Computed values

| formula | space group | method | result |
|---|---|---|---|
| PtZr2Si2 | C2/m, monoclinic | r2SCAN | single-crystal elastic constant C46 18.4 GPa |
| InRh2SrSi | P4/nmm, tetragonal | r2SCAN | single-crystal elastic constant C11 166 GPa; single-crystal elastic constant C12 81.5 GPa; single-crystal elastic constant C13 92.6 GPa; single-crystal elastic constant C33 172 GPa; single-crystal elastic constant C44 45.6 GPa; single-crystal elastic constant C66 56.9 GPa |